| formula | symmetry | functional | incompressibility [GPa] | experimental value |
|---|---|---|---|---|
| Cs2PdH2 | I4/mmm | PBEsol | 15 | - |
| MgMoZr2 | P4/mmm | PBEsol | 92 | - |
| AgScY2 | P4/mmm | PBEsol | 57 | - |
| BaSrRu2Te2O12 | C2 | PBEsol | 97 | - |
| Ag2GeS3 | Imm2 | PET-OMAD-S (machine-learned potential) | 61 | - |
| Al2As4Ba2Mg | C2/m | MACE-MPA-0 (machine-learned potential) | 46 | - |
| Co3Fe3Mn | R3m | MEAM (force field) | 181 | - |
| filled skutterudite P12Ru4Y | - | SevenNet-l3i5 (machine-learned potential) | 165 | bulk modulus 183 GPa (filled skutterudite) |